Simulation summary

| formula | system | functional | remark | log10 of the uptake rate on H-covered Ru over that on SiO2 (150 °C) | log10 of the uptake rate on H-covered Ru over that on SiO2 (250 °C) | log10 of the uptake rate on H-covered Ru over that on SiO2 (350 °C) |
|---|---|---|---|---|---|---|
| H(1 ML, fcc hollows)/Ru(0001) vs. amorphous SiO2 with 4.1 OH nm⁻² | initial uptake of tetrakis(ethylmethylamido)hafnium with no inhibitor, at 10 Pa precursor | transition-state theory on r²SCAN+rVV10 (no better than guessing on published processes) | this method missed its lab check on sticking probabilities; first steps on ideal surfaces, not a film's selectivity; one patch of a glass that a learned potential made; the slab has a lower form; this approach missed its lab check on selectivity; uptake on H-covered Ru may be too high; uptake on SiO2 may be too high | -4.8 | -5.3 | -5.5 |